Calculated properties

1. an extra Zn atom in amorphous Zr41Si11N48, relaxed from the largest voids, mean over sites: r2SCAN (remark: not checked against measurements; a learned potential made the glass; the glass settled further at some sites) solution energy (against bulk Zn) 0.61 eV
2. Ti3SiC2 (titanium silicon carbide) (No. 194), iron atom occupying a silicon lattice site: r2SCAN (remark: not checked against measurements) solution energy (against bulk Fe and bulk Si) 1.41 eV
3. TiSi2 (titanium disilicide) (No. 63), lithium atom occupying a titanium lattice site: optB86b-vdW on r2SCAN geometries (remark: not checked against measurements) solution energy (against bulk Li and bulk Ti) 2.12 eV
4. W2C (ditungsten carbide) (No. 162), Cl bound to the C vacancy, lowest-energy C site, Cl coordinated by 6 W and 7 C, vacancy formation energy included, Cl referenced to Cl2 gas and C to the pure element: r2SCAN+rVV10 on rescaled r2SCAN geometries (remark: not checked against measurements) solution energy (without zero-point energy) 4.23 eV, solution energy (with zero-point energy from r2SCAN) 4.27 eV
5. WSi2 (I4/mmm), Fe on W's site, rich limits set by the pure elements or spontaneous vacancies, ignoring other compounds: PBEsol on r2SCAN geometries (remark: not checked against measurements; may not be converged with the cell's size) solution energy (W-rich, Fe from bulk Fe) 0.97 eV, solution energy (Si-rich, Fe from bulk Fe) -0.37 eV
6. NbSi2 (P6222), Ge on Nb's site: r2SCAN (remark: not checked against measurements) solution energy (against bulk Ge and bulk Nb) 5.32 eV
7. ZrC (zirconium carbide) (No. 225), palladium atom occupying a zirconium lattice site: PBEsol on r2SCAN geometries (remark: not checked against measurements) solution energy (against bulk Pd and bulk Zr) 5.38 eV
8. Ta2C (tantalum hemicarbide) (No. 164), indium atom occupying a carbon lattice site: optB86b-vdW on r2SCAN geometries (remark: not checked against measurements) solution energy (against bulk In and diamond) 9.47 eV
9. ZrSi2 (zirconium disilicide) (No. 63), interstitial osmium atom: r2SCAN (remark: not checked against measurements) solution energy (against bulk Os) -0.45 eV
10. TiB2 (titanium diboride) (No. 191), iron atom occupying a titanium lattice site: PBEsol on r2SCAN geometries (remark: not checked against measurements; may not be converged with the cell's size) solution energy (against bulk Fe and bulk Ti) 3.78 eV
11. single interstitial In atom in a-Ta4N, seeded in the largest open-volume sites and relaxed, site-averaged: PBEsol on r2SCAN geometries (remark: not checked against measurements; a learned potential made the glass) solution energy (against bulk In) 0.60 eV
12. WN (tungsten mononitride) (No. 221), zirconium atom occupying a tungsten lattice site: r2SCAN (remark: not checked against measurements) solution energy (against bulk Zr and bulk W) -0.87 eV
13. HfB2 (hafnium diboride) (No. 191), iron atom occupying a boron lattice site: PBEsol on r2SCAN geometries (remark: not checked against measurements; may not be converged with the cell's size) solution energy (against bulk Fe and bulk B) 4.01 eV
14. AlCTi2 (No. 194), N bound to the Ti vacancy, N adjacent to 2 Al and 2 Ti, one Al_Ti antisite formed by Al vacating its own site, E_f(vacancy) included, reference states: N2 gas for N, the pure element for removed Ti: RPBE on rescaled r2SCAN geometries (remark: not checked against measurements) solution energy (without zero-point energy) 3.20 eV, solution energy (with zero-point energy from r2SCAN) 3.21 eV
15. TaN (P-62m), I trapped at a vacancy of N, I next to 5 Ta and 6 N, including the vacancy's formation, I taken from HI with release of H2, removed N referred to the pure element: PBEsol on rescaled r2SCAN geometries (remark: not checked against measurements; the small cell strains the trapped impurity, raising its energy) solution energy (without zero-point energy) 12.37 eV, solution energy (with zero-point energy from r2SCAN) 12.40 eV
16. RhAl (rhodium aluminide) (No. 221), palladium atom occupying an aluminum lattice site: optB86b-vdW on r2SCAN geometries (remark: not checked against measurements; may not be converged with the cell's size) solution energy (against bulk Pd and bulk Al) 1.78 eV
17. HfC (Fm-3m), Ta on Hf's site, rich limits set by the pure elements or spontaneous vacancies, ignoring other compounds: r2SCAN (remark: not checked against measurements) solution energy (Hf-rich, Ta from bulk Ta) -0.48 eV, solution energy (C-rich, Ta from bulk Ta) -1.93 eV
18. Ti5Si3 (P63/mcm), Hf on Si's site: r2SCAN (remark: not checked against measurements) solution energy (against bulk Hf and bulk Si) 4.16 eV
19. Al (aluminum) (No. 225), nickel at a substitutional site: r2SCAN (remark: not checked against measurements) solution energy (against bulk Ni) -0.79 eV
20. TaSi2 (tantalum disilicide) (No. 180), interstitial indium atom: optB86b-vdW on r2SCAN geometries (remark: not checked against measurements; it pushes an atom of Si off its site) solution energy (against bulk In) 5.62 eV
21. RuTi (No. 221), iridium atom occupying a titanium lattice site: PBEsol on r2SCAN geometries (remark: not checked against measurements) solution energy (against bulk Ir and bulk Ti) 2.52 eV
22. Ag atom dissolved interstitially in amorphous SiOCN with 11% H content, q = -1, midgap Fermi level, mean over the most stable site in each supercell: DD-PBE0 on r2SCAN geometries (remark: not checked against measurements; the glass is a bond-switching model) solution energy (against a free Ag atom) 0.26 eV
23. Y2Si2O7 (amorphous), one N2 molecule, site of lowest insertion energy in one supercell, nearest atom of the unperturbed glass 2.47 Å from its center, tightest contact N–O 2.54 Å: rev-vdW-DF2 on r2SCAN+rVV10 geometries (remark: not checked against measurements; a learned potential made the glass) solution energy (from the free gas, negative if bound) 0.37 eV
24. IrO2 (iridium oxide) (No. 136), He bound to the O vacancy, V_O-trapped He, 5 O/2 Ir coordination, V_O formation counted, referenced to He(g) and pure O: PBEsol on rescaled r2SCAN geometries (remark: not checked against measurements) solution energy (without zero-point energy) 5.35 eV, solution energy (with zero-point energy from r2SCAN) 5.45 eV